First-principles data

According to PET-OMat-S (machine-learned potential), Sn2FeBa3O9 (P-3m1, no. 164) ([11-20] axis strained uniaxially by -1.6%) has an energy relative to the unstrained cell of 2.170 meV/atom and a uniaxial stress, positive in tension of -3.032 GPa.
At the rVV10 level, alpha-CF4 (C2/c) (+1% biaxial strain in the (001) plane) shows an energy relative to the unstrained cell of 0.131 meV/atom and a mean in-plane stress, positive in tension of 0.163 GPa.
According to SevenNet-l3i5 (machine-learned potential), CdZnCu2Pt4Sc8 (P2/m, no. 10) ((001) biaxial strain, ε = -2.4%) has an energy relative to the unstrained cell of 10.92 meV/atom and a mean in-plane stress, positive in tension of -4.076 GPa.
According to LDA, chalcopyrite copper gallium disulfide (I-42d, no. 122) (ε_biax = -3.6% in the (110) plane, all other strains zero) has an energy relative to the unstrained cell of 34.13 meV/atom and a mean in-plane stress, positive in tension of -9.063 GPa.
At the SevenNet-0 (machine-learned potential) level, Zr8C4O (P-4m2, no. 115) ((001) biaxial strain, ε = +0.5%) shows an energy relative to the unstrained cell of 0.757 meV/atom and a mean in-plane stress, positive in tension of 1.540 GPa.
According to PBEsol+D3(BJ), ordered GaSe0.625S0.375 (P3m1, no. 156) ((0001) biaxial strain, ε = +1%) has an energy relative to the unstrained cell of 1.541 meV/atom and a mean in-plane stress, positive in tension of 1.231 GPa.
At the r2SCAN level, Pd2TeSeS2 (P1) (+1% biaxial strain in the (001) plane, other dimensions held) shows an energy relative to the unstrained cell of 2.427 meV/atom and a mean in-plane stress, positive in tension of 1.719 GPa.
At the PBEsol level, Ba4Mg4AlGa3 (I4mm) (-0.75% uniaxial strain along [110]) shows an energy relative to the unstrained cell of 0.107 meV/atom and a uniaxial stress, positive in tension of -0.164 GPa.